First-principles data

r²SCAN+U run on CuMnSbO6 (space group P42nm), (100) surface, ending in 3 O over CuMnSb, pattern: 2 of 2 that end so, from the bulk band edges finished: electron affinity = 7.30 eV
HSE06 run on Na3Ag3W2O6F6 (space group R-3), N substituting for O finished: (+/0) CTL above the VBM = 0.37 eV, (+/0) CTL below the CBM = 3.65 eV, (0/-) CTL above the VBM = 1.23 eV, (0/-) CTL below the CBM = 2.79 eV
r²SCAN+rVV10 run on SbAsTe3 (space group C2/m), (100) surface, ending in Te over AsTe finished: direction-averaged surface stress (tensile positive) = 0.0 N/m
HSE06 run on MgGa2SiAs4 (space group I-42m), (110) surface, ending in MgSiAs2 over As, from the bulk band edges finished: ionisation energy = 5.34 eV
HSE06 run on YSeCl (space group Pmmn) finished: calculated 1L band gap = 3.27 eV
r²SCAN run on Mg4CdS5 (magnesium cadmium sulfide) (space group P3m1), (10-10) face, top layer Mg5S5, then Mg3Cd2S5 and, on the other side, top layer Mg3Cd2S5, then Mg5S5 finished: avg. surface energy γs = 0.59 J m-2, position of filled surface states above the valence band edge = 0.22 eV, isotropic part of the mean tensile surface stress = -0.2 N/m
r²SCAN with HSE06 band edges run on LiNbO3-type ZnGeO3 (space group R3c), F substituting for O finished: (+/0) CTL above the VBM = 3.67 eV, (+/0) CTL below the CBM = 0.01 eV
r²SCAN+U run on MgFe(CO3)2 (space group P-1), (10-2) face, top layer 2 O, then MgFeC2O2, from the bulk band edges finished: ionisation energy = 5.88 eV
r²SCAN with HSE06 band edges run on Ba2InO3F (space group P4/nmm), S substituting for F (remark: further charges may be stable) finished: (0/-) CTL above the VBM = 0.63 eV, (0/-) CTL below the CBM = 2.99 eV
r²SCAN+rVV10 with HSE06 band edges run on C32H22F10N2O6 (space group P-1), H vacancy, site 2i at 0.26 0.74 0.36, in equilibrium with the phases into which the crystal would decompose (remark: further charges may be stable) finished: E_form (EF at midgap) = 1.01 eV
r²SCAN with HSE06 band edges run on ZrO2 (space group Pca21), Au on Zr's site finished: (2-/3-) CTL above the VBM = 3.36 eV, (2-/3-) CTL below the CBM = 2.14 eV
HSE06 run on rhombohedral YOF, interstitial In (In(i)) diffusion, 1+ charge state finished: (0 0 1) in-plane migration barrier = 1.53 eV
r²SCAN run on Ti2CN (space group R-3m), (10-11) surface, ending in N over Ti finished: work function φ = 5.22 eV
HSE06 run on wurtzite ZnO (space group P63mc), Si on Zn's site next to Si on Zn's site (remark: Si_Zn–Si_Zn(+4) may not be converged) finished: net spin moment at charge +4 = 0 Bohr magnetons
r²SCAN run on Ni3(O2)4 (space group R-3) finished: E_f = -0.56 eV per atom
HSE06 run on CaAtCl (space group C2/m) finished: calculated 1L band gap = 4.74 eV
HSE06 run on C (space group Fd-3m), pair made of a single vacancy and a N substitutional finished: (+/0) CTL above the VBM = 0.87 eV, (+/0) CTL below the CBM = 4.43 eV, (0/-) CTL above the VBM = 2.60 eV, (0/-) CTL below the CBM = 2.70 eV, (-/2-) CTL above the VBM = 4.89 eV, (-/2-) CTL below the CBM = 0.41 eV
RPA+ on r²SCAN's orbitals run on HfO2, Ti migration by the interstitial mechanism, monoclinic, charge +2 (remark: If the spin changes on the way, to 2 unpaired electrons, the barrier in r2SCAN could be as low as 2.66 eV; If the spin changes on the way, to 2 unpaired electrons, the barrier in HSE06 could be as low as 2.61 eV; this method missed its lab check) finished: migration barrier along [1 0 1] = 2.95 eV
r²SCAN run on θ-CuAl2 (space group I4/mcm), Ni as a dilute alloying solute (remark: it replaces Cu) finished: solution energy referenced to the solute chemical potential at saturation = 0.56 eV, relaxation volume ΔV_rel = -2.6 Å³ per solute atom
r²SCAN run on monoclinic AlNbO4 finished: cell volume per atom = 11.8 Å^3/atom
HSE06 run on Sr2V0.125Ti0.875O4 (space group I4/mmm), random-alloy phase finished: calculated bandgap = 2.86 eV
r²SCAN with HSE06 band edges run on Cu2HfTe2S (space group C2/m) finished: p-type Fermi-level pinning energy relative to the valence band maximum = -0.59 eV, n-type doping limit below the CBM = 0.15 eV
HSE06 run on LaErS3 (lanthanum erbium sulfide) (space group P21/m), (001) face, top layer La, then S, from the bulk band edges (remark: 4f levels left out) finished: electron affinity = 3.56 eV
r²SCAN run on MnCoGe (manganese cobalt germanide) (space group P3m1), (10-12) face, top layer Ge, then Co and 2 Mn and, on the other side, top layer Co, then Ge and 2 Mn finished: avg. surface energy γs = 1.29 J m-2, isotropic part of the mean tensile surface stress = 1.4 N/m